Computed values

At the LAK on r2SCAN geometries level, an O atom (bonded to 3 In; 3.65 Å from the defect) at interstitial H (charge -1; as a hydroxyl; nearest metals Zn at 2.6 Å, Ga at 2.7 Å, In at 2.7 Å, In at 2.7 Å and Zn at 3.1 Å) in a-InGaZnO (In:Ga:Zn = 2:1:1) (remark: such values missed their lab check; a learned potential made the glass; it may ionize in a larger cell; metals trap two of the electrons, and in HSE06 such forms are almost never as stable as charge +1) shows a NQCC C_Q for ¹⁷O of 3.63 MHz.
According to B2GP-PLYP-D3(BJ)//ωB97X-D3(BJ), the gas-phase dissociative electron attachment e⁻ + NiH(iPr-amd) → NiH + iPr-amd⁻ (iPr-amd: N,N'-diisopropylacetamidinato) (remark: not checked against measurements; spin-contaminated) has a 0 K thermochemical threshold energy of 1.57 eV.
At the RPBE//rev-vdW-DF2 level, acac loss from adsorbed Ru(acac)2(CO)₂, giving Ru(acac)(CO)₂* and acac*, over Ru(0001) at a precoverage of 12.6 Si atoms per nm² (1.59 nm² cell, acac: acetylacetonate) (remark: the surface itself rearranges; an adsorbed state may be short-lived; the layer has a lower arrangement that the search missed; the search may have missed a lower arrangement of the layer; the path may rise further; only an estimate, as no saddle converged; the reactant is unbound in this method, so this means little) shows an activation barrier relative to the adsorbed reactant of 1.76 eV.
According to r2SCAN+rVV10, the reaction Hf-N + HCl → Hf-Cl + H-N of one molecule with one Hf-N bond in amorphous Hf2Si2O5N2 (at one 2.01 Å bond picked for a low transition state, with the attacked Hf bonded to 3 O and 2 N, and the leaving N to 4 Hf at angles of 96°, 103° and 151° to the bond) (remark: this method missed its lab check on reaction energies; a learned potential made the glass; other bonds change too; the search is unsure in glasses with a metal; the molecule falls apart with no barrier; the attacked bond doesn't fully break) has a ΔG_rxn (25 °C, each gas at 1 bar) of -0.62 eV, a ΔG_rxn (400 °C, each gas at 1 bar) of -0.01 eV and a ΔG_rxn (900 °C, each gas at 1 bar) of 0.78 eV.
According to HSE06 on r2SCAN+rVV10 geometries, bilayer GaSe-type Ga₂SeTe, AbbA CbbC stacking, top layer flipped relative to the bottom one so that Te faces Te, top layer Te-Ga-Ga-Se from the bottom (stacking listed bottom to top, anions in uppercase) (remark: not checked against measurements) has an energy of the top of the valence band measured from the vacuum level on the upper side, at 0.19 of the distance from Γ to K of -5.845 eV, a VBM weight on layer 1 from the bottom of 50 %, a VBM weight on layer 2 from the bottom of 50 %, a CBM at Γ vs. vacuum (top surface) of -3.962 eV, a wavefunction weight on layer 1 from the bottom at the conduction band edge Ec of 50 % and a wavefunction weight on layer 2 from the bottom at the conduction band edge Ec of 50 %.
According to harmonic transition-state theory on RPBE//rev-vdW-DF2, the reaction IrF6* → IrF5* + F* on Si-terminated IrSi(011) (axes b < a < c) precovered with 7.6 CH3 per nm² (lateral cell area: 1.57 nm²) (remark: the layer rearranges into a higher form than its reference, and a lower one may exist; any barrier to entering the layer is left out; may be too fast, as any rise to the separated fragments isn't counted) has a log10(reaction probability per collision from the gas) at 300 °C, site blocking by the layer ignored of -1.7.
According to rev-vdW-DF2, the band of the Si-Cl stretch of Cl bonded to Si (one mode per cell) at the reacting site before the step Cl* + H* → HCl(g) (with one atom from each of two neighbouring top atoms that aren't dimerised (SiH-Cl and GeH-H); each site atom also has an outer H) on Si(001)-(2×1) slab with the remaining surface sites passivated by hydrogen (A_cell = 2.4 nm²) has a mean bond length ⟨r⟩ of the stretching bonds of 2.091 Å.
According to RPBE on rescaled r2SCAN geometries, F at a vacancy trap site in Zr (P6₃/mmc) (vacancy creation plus F insertion beside 5 Zr, HF dissociating to supply F and give off H₂) (remark: not checked against measurements) has an E_sol (no ZPE) of 0.84 eV and a zero-point-corrected dissolution energy (zero-point term from r²SCAN) of 0.78 eV.